Calculated properties

CoIn₁₁W₁₂O₄₈ (space group Cmmm)
functional: r²SCAN+U
remark: the magnetic order is undecided
net magnetization: 0.19 μ_B/atom

ScPd6Sn (space group Fm-3m)
functional: r2SCAN
net magnetization: 0.00 μ_B/atom

orthorhombic perovskite yttrium indium oxide
functional: HSE06
net magnetization: 0.00 μ_B/atom

K₃AsSe₄ (space group Pnma)
functional: r2SCAN
net magnetization: 0.00 μ_B/atom